GGA-PBEsol predicts that the (110) face of ordered HgSe0.5Te0.5 (Pmc21, No. 26) (3.9 Å film) has a conduction band minimum below the vacuum level of 4.21 eV.
GGA-PBE gives the (100) surface of monoclinic InGaO3 (C2/m) (6.3 Å film) a conduction band minimum below the vacuum level of 4.72 eV.
MS2 predicts that the (100) face of stishovite (silicon dioxide) (10.6 Å film) has a conduction band minimum below the vacuum level of 3.85 eV. When SiO2 (phase not stated) is measured, the electron affinity is 0.9 eV.
GGA-PBE gives the (11-20) face of In2AlP2As (P3m1, No. 156) (4.2 Å film) a conduction band minimum below the vacuum level of 3.57 eV.
GGA-PBEsol predicts that the (100) face of tetragonal hafnia (5.3 Å film) has a conduction band minimum below the vacuum level of 2.10 eV. In experiments on HfO2 (phase not stated), the electron affinity is 2.5 eV.
r2SCAN+D3(BJ) predicts that the (100) face of ordered Cd0.5Hg0.5S (Pca21, No. 29) (3.6 Å film) has a conduction band minimum below the vacuum level of 4.02 eV.
r²SCAN gives a sheet of BN (P-6m2) (4 layers) (remark: doubtful) a conduction band minimum below the vacuum level of 1.21 eV. As measured, BN (cubic, F-43m) has an electron affinity of -0.3 eV.
HSE06@PBE predicts that the (11-20) face of wurtzite boron phosphide (14.4 Å film) has a conduction band minimum below the vacuum level of 4.06 eV.
HSE06@PBE gives the (11-20) surface of Cd2PI (P3m1) (6.5 Å film) a conduction band minimum below the vacuum level of 3.54 eV.
rev-vdW-DF2 gives a 2D sheet of Sn2PtSSe5 (Cm, No. 8) (1 layer) (remark: doubtful) a conduction band minimum below the vacuum level of 4.96 eV.
GGA-PBE predicts that the (11-20) face of SnGeSeTe (R3m, No. 160) (14.9 Å film) has a conduction band minimum below the vacuum level of 4.12 eV.
optB88-vdW predicts that a sheet of CdTeMoO6 (P-421m) (2 layers) has a conduction band minimum below the vacuum level of 5.18 eV.
r²SCAN predicts that the (11-20) surface of ScGaN2 (P3m1) (8.4 Å film) has a conduction band minimum below the vacuum level of 2.30 eV.
PBE+D3(BJ) gives a sheet of HfZrSe4 (C2/m) (1 layer) a conduction band minimum below the vacuum level of 5.09 eV.
HSE predicts that the (100) surface of AlNbO4 (Cmmm) (9.5 Å film) has a conduction band minimum below the vacuum level of 6.62 eV.
r2SCAN+rVV10 gives a 2D sheet of TiPtSe3Te (Pm, No. 6) (2 layers) (remark: doubtful) a conduction band minimum below the vacuum level of 5.02 eV.
HSE06@PBE gives the (100) face of RbGaF4 (I-4m2, No. 119) (14.8 Å film) a conduction band minimum below the vacuum level of 3.20 eV.
GGA-PBEsol gives the (11-20) face of HgZnBiBr (P3m1, No. 156) (7.0 Å film) a conduction band minimum below the vacuum level of 4.09 eV.
GGA-PBE gives the (100) face of ordered Zr0.5Ti0.5O2 (I-4m2, No. 119) (7.8 Å film) a conduction band minimum below the vacuum level of 3.87 eV.
PBE+D3(BJ) predicts that the (11-20) surface of CuPt-ordered GaAlAs2 (R3m) (10.1 Å film) has a conduction band minimum below the vacuum level of 4.16 eV.
GGA-PBE gives a neutral W vacancy in a sheet of WS2 (36-atom cell) a conduction band minimum below the vacuum level of 5.17 eV.
GGA-PBE gives the (110) face of LaSO (Cmce, No. 64) (5.4 Å film) a conduction band minimum below the vacuum level of 1.97 eV.
GGA-PBEsol gives the (100) face of Al6P3As2Sb (C2, No. 5) (12.0 Å film) a conduction band minimum below the vacuum level of 4.50 eV.
r²SCAN gives the (010) face of ordered Si0.5Ge0.5 (Amm2, No. 38) (5.9 Å film, hydrogen-capped) a conduction band minimum below the vacuum level of 3.21 eV.